First-principles data

zirconium molybdenum phosphate (Zr2MoO4(PO4)2) (space group Pbcn, No. 60) / r2SCAN / effective hole mass parallel to a 9.3 m_e / hole effective mass along b 9.7 m_e / hole mass parallel to the c-axis 24 m_e
Ga3SiCN3 (space group Pm, No. 6) / r2SCAN / hole effective mass along b 0.39 m_e / effective hole mass parallel to a 2.0 m_e / hole mass parallel to the c-axis 2.2 m_e
Y2Br3 (space group C2/m) / r2SCAN+rVV10 / hole effective mass along b 3.6 m_e / hole band mass in a direction inclined at 2° to [100] 4.3 m_e / m_h* (2° from c*) 42 m_e
C13H16O3 (space group P21) / r2SCAN+rVV10 / effective mass of holes at 2° to the c-axis 12 m_e / hole effective mass along b 16 m_e / m_h at 2° to the (100) plane normal 18 m_e
Tl3WO3F3 (space group R3, No. 146) / r2SCAN / hole effective mass m_h* in the (001) plane 3.0 m_e / hole mass parallel to the c-axis 2.9 m_e
CaAgF5 (space group P-1, No. 2) / r2SCAN / m_h* (11° from c*) 10 m_e / effective mass of holes at an angle of 10° to [1−10] 25 m_e
molybdenum oxide tetrafluoride (MoOF4) (space group P21/c, No. 14) / r2SCAN+rVV10 / hole effective mass along b 22 m_e / m*_h (∥ [10−1]) 28 m_e
Na2Cd3O4 (space group C2/m, No. 12) / r2SCAN / hole effective mass along b 0.44 m_e / m*_h (∥ [10−1]) 8.0 m_e
AgZrCl5 (space group C2/c, No. 15) / r2SCAN+rVV10 / m_h at 2° to the (100) plane normal 3.8 m_e / hole effective mass along b 10 m_e / effective mass of holes at 2° to the c-axis 16 m_e
CaLaCuSe3 (space group Pnma, No. 62) / r2SCAN+rVV10 / hole mass parallel to the c-axis 0.40 m_e / effective hole mass parallel to a 1.0 m_e / hole effective mass along b 1.4 m_e
TlAg2NiF8 (space group P2/m, No. 10) / r2SCAN+U / hole effective mass along b 0.75 m_e / m*_h (∥ [101]) 1.5 m_e
Tl2U2S5 (space group Cmce, No. 64) / r2SCAN+rVV10 / hole effective mass along b 4.5 m_e / hole mass parallel to the c-axis 4.8 m_e / effective hole mass parallel to a 9.0 m_e
Rb2IrO2F4 (space group C2/m) / r2SCAN / hole effective mass along a* 28 m_e
C13H13F3O3S (space group Cc) / r2SCAN+rVV10 / hole band mass in a direction inclined at 2° to [100] 25 m_e / hole effective mass along b 29 m_e
CdGa2I2Br2 (space group C2/m) / r2SCAN+rVV10 / hole effective mass along b 0.64 m_e / hole mass parallel to the c-axis 0.71 m_e / hole effective mass along a* 1.9 m_e
Rb3K5Cl8 (space group R-3m, No. 166) / r2SCAN+rVV10 / hole effective mass m_h* in the (001) plane 3.7 m_e / hole mass parallel to the c-axis 3.8 m_e